rev-vdW-DF2 gives N2H4 on Ru(10-15) in the presence of preadsorbed Cp (1.8 × 10¹⁴ cm⁻²) (1.69 nm² cell) a minimum bond length from adsorbed-species nitrogen to surface ruthenium of 2.20 Å, a maximum N-H bond length within the adsorbate of 1.04 Å and an intramolecular N–N bond length of the adsorbed species of 1.46 Å.

rev-vdW-DF2 gives NO adsorbed on Al/Ru-terminated RuAl(110) a minimum bond length from adsorbed-species nitrogen to surface ruthenium of 1.77 Å and an intra-adsorbate N–O bond length of 1.17 Å.